DFT results

At the r2SCAN+rVV10 level, Ba2TaSe2S2 (I4/mmm, #139) shows a Fermi-level density of states of 0.26 per eV per atom.

At the r2SCAN level, La2MgAu4Sn3 (P-4m2) shows a tin 5s occupation number per atom of 1.5, a centroid of the occupied Sn 5s PDOS (EF = 0) of -7.82 eV, a tin 5p occupation number per atom of 3.1 and a centroid of the occupied Sn 5p PDOS (EF = 0) of -3.09 eV.

According to r2SCAN, HfMoGa (Imma, #74) has a bandgap calculated with spin–orbit coupling (SOC) of 0.00 eV.

According to r2SCAN+rVV10, InNb4Te4Se4 (R3m) has an average Bader charge of In of 0.77 e, an average Bader charge of Nb of 1.33 e, an average Bader charge of Te of -0.67 e and an average Bader charge of Se of -0.84 e.

At the r2SCAN level, CaLaNi6Pd2B2 (P6/mmm) shows a partial DOS of Ca 3d states at EF per eV and Ca atom of 0.18, a partial DOS of La 5d states at EF per eV and La atom of 0.26, a partial DOS of La 4f states at EF per eV and La atom of 0.031, a partial DOS of Ni 3d states at EF per eV and Ni atom of 0.29, a partial DOS of Pd 4d states at EF per eV and Pd atom of 0.25 and a partial DOS of B 2p states at EF per eV and B atom of 0.21.

At the r2SCAN level, Ca3MnNb3N8 (R-3m, #166) shows a manganese 3d occupation number per atom of 5.1, a centroid of the occupied Mn 3d PDOS (EF = 0) of -4.15 eV, a niobium 4d occupation number per atom of 2.9, a centroid of the occupied Nb 4d PDOS (EF = 0) of -4.74 eV, a nitrogen 2p occupation number per atom of 4.3 and a centroid of the occupied N 2p PDOS (EF = 0) of -3.90 eV.

According to r2SCAN+U+rVV10, NaMo6Br13 (P-1, #2) has a density of states effective mass for electrons of 6.4 m_0, a conduction-band effective DOS at 300 K of 4.1e+20 per cm³, a separation between the lowest conduction band and the next one of the same spin of 0.00 eV, a ΔE from CBM to opposite-spin CBM of 0.05 eV, a mh* of 9.4 m_0 and a density of states effective mass of holes of 9.3 m_0.

According to r2SCAN, Mg3ScS4 (Cmmm, #65) has a C11 of 143 GPa, a C12 of 36.2 GPa, a C13 of 49.4 GPa, a C22 of 156 GPa, a C23 of 35.1 GPa and a C33 of 147 GPa.

At the r2SCAN level, Fe3Rh2Pd (P4/mmm, #123) shows a C11 of 292 GPa, a C12 of 111 GPa, a C13 of 180 GPa, a C33 of 232 GPa, a C44 of 90.8 GPa and a C66 of 70.3 GPa.

According to r2SCAN, Ba8AgZn2 (C2/m, #12) has an average Bader volume of Ba of 41.9 Å³, an average Bader volume of Ag of 56.2 Å³ and an average Bader volume of Zn of 51.3 Å³.

At the r2SCAN level, MgHfCo2 (P4/mmm, #123) shows a worst-axis resistivity scaling figure of merit ρ0 × λ of 40.6 ×10⁻¹⁶ Ω m².

At the r2SCAN level, Nb2MoGa2 (P4/mbm, #127) shows a closest Ga–Ga contact distance of 2.45 angstrom, a dNN(Nb–Ga) of 2.58 angstrom and a dNN(Mo–Ga) of 2.66 angstrom.

According to r2SCAN, TlPuO (P4/nmm, #129) has a magnetic moment per atom of 1.69 Bohr magnetons per atom.

At the r2SCAN level, VCr2Ge (Ama2, #40) shows a Fermi-level density of states of 0.52 per eV per atom.

According to r2SCAN, MnNi9Al2 (P4/mmm, #123) has a color coordinate L* of 84, an a* value of -1, a b* of 4 and a C* of 4.

According to r2SCAN, Y4In3Al (P4/mmm, #123) has an average Bader volume of Y of 18.4 Å³, an average Bader volume of In of 33.8 Å³ and an average Bader volume of Al of 30.5 Å³.